{"compound": "the reaction MoCl5* + H* → MoCl4* + HCl* on Mo/Si-terminated tetragonal MoSi2(110)", "method": "rev-vdW-DF2", "remark": "the saddle is only one stage's, and another may be higher; DFT didn't follow the whole path", "Mo-Cl bond length in the transition state (breaking bond) [Å]": 3.84, "Cl-H separation at the saddle point for the nascent bond [Å]": 1.35, "imaginary frequency of the transition state (magnitude, rigid slab) [cm⁻¹]": 62, "net Bader charge on the adsorbate in the activated complex [e]": -1.21, "ΔZPE‡ (forward) [eV]": 0.02}